Computed values

Within r2SCAN meta-GGA, Li substituting for Nb in NbRh in P4/mmm (1 in 16) is found to have a density of states within about 0.4 eV of the Fermi energy of 0.823 states/eV per atom.
A neutral carbon-on-chlorine antisite (C_Cl) in RbNiC₂N₂Cl in I4/mmm (28-atom cell) was studied in DD-PBE0, where its calculated width of the largest electronic gap close to EF equals 2.156 eV, its calculated highest occupied to lowest unoccupied eigenvalue gap equals 2.156 eV, its M_tot per cell equals 3 μ_B and its largest single-site spin moment (m_max) equals 1.672 μ_B.
Zn₄Se₂STe in I-42m was studied in DFT (PBEsol), where its volume equals 23 Å³/atom.
Within DFT-LDA, Sc₄SbS₄ in C2/m (remark: doubtful: it includes the strain energy of another functional's geometry) is found to have a formation energy from the elements of -1.9 eV atom⁻¹.
A nanosheet of Hf₂TiSnS₈ in C2/m (2 layers) was studied in rVV10, where its ionization potential (IP) equals 6.5 eV.
Zr substituting for Hf in Hf2TiTaN in P4/mmm (1 in 12) was studied in r2SCAN meta-GGA, where its a-axis length equals 4.483 angstrom, its c equals 4.104 angstrom, its mean dopant–neighbour distance over the 2 closest atoms equals 2.263 angstrom and its atomic volume change ΔΩ/Ω0 equals 0.192 %.
An yttrium-on-platinum substitution (Y_Pt) in platinum monosulfide in P4₂/mmc (1 in 16) was studied in SevenNet-l3i5 (machine-learned potential), where its ΔE_sub equals -2.9 eV.
Within HSE06 hybrid DFT, ScAlGe in C2/m is found to have a density of states within about 0.2 eV of the Fermi energy of 0.303 states/eV per atom.
Within DFT (PBEsol), the (110) facet of Sc₂HfPd₃Ge₃ in Amm2 (3.7 Å film) is found to have a density of states within about 0.2 eV of the Fermi energy of 0.684 states/eV per atom.
A neutral missing tantalum atom (v_Ta) in Ta₄AlGe in I422 (24-atom cell, from the pure elements) was studied in vdW-DF2 (remark: doubtful: it includes the strain energy of another functional's geometry), where its energy of formation equals 1.5 eV.
A neutral missing silicon atom (v_Si) (next to 2 Ge and 2 Si) in GeSi₂ in P2/m (48-atom cell, Ge-rich) was studied in r2SCAN+rVV10, where its energy of formation equals 3.4 eV.
The (100) facet of BaPd₂GeAs in I4/mmm (6.6 Å film) was studied in DFT (PBEsol), where its surface energy per unit area equals 1.0 J/m2.
The (100) facet of ZrCoPt₂ in I4/mmm (3.9 Å film) was studied in r2SCAN+rVV10, where its density of states within about 0.2 eV of the Fermi energy equals 0.871 states/eV per atom and its largest single-site spin moment (m_max) equals 2.003 μ_B.
Ta₃V₃Pt₂ in R32 was studied in DFT (PBEsol), where its mass density equals 14.73 g/cm3, its mean NN distance equals 2.549 angstrom, its a-axis length equals 7.004 angstrom, its c equals 8.644 angstrom, its mean bond length at the V site for 14-fold coordination equals 2.879 angstrom and its mean bond length at the Ta site for 14-fold coordination equals 2.892 angstrom.
Within MACE-MPA-0 (machine-learned potential), TiMo₆ in Fmmm is found to have a minimum optical phonon frequency ω_min at the Γ point (imaginary modes negative) of 59.56 1/cm.
A neutral cobalt self-interstitial (Coᵢ) in Ba₃Co₄Ge₄ in I-43m (33-atom cell, from the pure elements) was studied in AM05 (remark: doubtful: it includes the strain energy of another functional's geometry), where its energy of formation equals 2.1 eV.
Within HSE06 hybrid DFT, the (010) facet of Mg₂CdTe₃ in Cc (6.8 Å film) is found to have a calculated electronic band gap of 2.9 eV.
Within r2SCAN meta-GGA, a neutral missing yttrium atom (v_Y) (10-fold site) in Y₄CSn₂ in I4/mmm (35-atom cell, from the pure elements) is found to have an energy of formation of 3.8 eV.
When CrMnAs (Cu2Sb type, P4/nmm) is measured, the ordered moment is 3.14 μB (for Mn, M(II) site, mainly Mn). CrMnAs in P4/nmm was studied in HSE06 hybrid DFT, where its density of states within about 0.4 eV of the Fermi energy equals 0.070 states/eV per atom and its largest single-site spin moment (m_max) equals 4.432 μ_B.
Within HSE06 hybrid DFT, the (11-20) facet of SrLaPt₂P₂ in P-3m1 (6.2 Å film) is found to have a WF of 3.7 eV.
Within HISS, SnSiGe2 in P-4m2 is found to have a calculated width of the largest electronic gap close to EF of 0.627 eV and a calculated highest occupied to lowest unoccupied eigenvalue gap of 0.627 eV.
A neutral missing indium atom (v_In) in indium titanate in Cmcm (48-atom cell, from the pure elements) was studied in r2SCAN meta-GGA, where its energy of formation equals 9.0 eV.
TaNbRu₂ in P4/mmm was studied in rVV10 (remark: doubtful: it includes the strain energy of another functional's geometry), where its energy relative to the composition-weighted average of TaRu and NbRu in their P4/mmm forms equals 0.674 meV/atom.
A sodium-on-calcium substitution (Na_Ca) in CaRuO₄ in I4₁/amd (1 in 6) was studied in DFT (PBEsol), where its ΔE_sub equals 3.4 eV.